Calculated properties

Calculations on Ca4In3 (R-3) with r2SCAN meta-GGA yield a theoretical band-gap energy of 0.00 eV.
With HSE06 hybrid DFT, we obtain for AlGaSb2O8 (Cm) a theoretical band-gap energy of 3.69 eV.
With HSE06 hybrid DFT, we obtain for Cu6HfZr2As6 (P-31m) a theoretical band-gap energy of 0.00 eV.
Calculations on a freestanding sheet of Ga4Se3S (Cm) (1 layer) with r²SCAN+D3(BJ) yield a theoretical band-gap energy of 2.55 eV.
With HLE17, we obtain for C3NH5Br (P-1) a theoretical band-gap energy of 3.85 eV.
With HISS, we obtain for the YNi4GaAl2 (11-20) surface (R-3m) (6.0 Å film) a theoretical band-gap energy of 0.00 eV.
With HSE06 hybrid DFT, we obtain for the Cd2Zn3S5 (100) surface (C2) (13.2 Å film) a theoretical band-gap energy of 2.15 eV.
Calculations on the NiPt (001) surface (I4_1/amd) (9.5 Å film) with r2SCAN meta-GGA yield a theoretical band-gap energy of 0.00 eV. In the lab, bulk Pt0.5Ni0.5 (alloy, disordered fcc, Fm-3m) shows a band gap of 0 eV (a metal, no gap).
With HSE06 hybrid DFT, we obtain for the BaPt2Sb2 (110) surface (C2/m) (14.3 Å film) a theoretical band-gap energy of 0.00 eV. Experiment gives bulk BaPt2Sb2 (monoclinic variant of CaBe2Ge2 type, C2/m) a band gap of 0 eV (a metal, no gap).
With mBEEF, we obtain for the (100) surface of SrMgAu5 (I-4m2) (7.1 Å film) a theoretical band-gap energy of 0.00 eV.
With revPBE0, we obtain for Cs2AcBiTe4 (P2/m) a theoretical band-gap energy of 2.74 eV.
Calculations on the (110) surface of TiMo2 (I4/mmm) (8.8 Å film) with MVS yield a theoretical band-gap energy of 0.00 eV.
With r²SCAN+rVV10, we obtain for NbVRu2 (P4/mmm) a theoretical band-gap energy of 0.00 eV.
Calculations on AgCuCdGeSe4 (C2) with HSE06 hybrid DFT yield a theoretical band-gap energy of 0.80 eV.
Calculations on Sc3CoAl3Sn2 (P-62m) with DFT-LDA yield a theoretical band-gap energy of 0.00 eV.
Calculations on ZrMoS2Te2 (Cm) with HSE06+D3(BJ) yield a theoretical band-gap energy of 0.00 eV.